First-principles data

[r2SCAN+rVV10] bare monoclinic HfO2(001), surface Hf atom (bonded to 5 O and H, and to C of the adsorbate; 0.8 Å below the adsorbate-free surface's top heavy atom) beside intact adsorbed GaEt3, coverage 0.95 per nm² (remark: the surface is metastable, as it has a lower form): shortest bond length Hf-O = 1.98 Å, longest bond length Hf-O = 2.38 Å, bond length Hf-H = 2.25 Å, bond length Hf-C (to the adsorbate) = 2.53 Å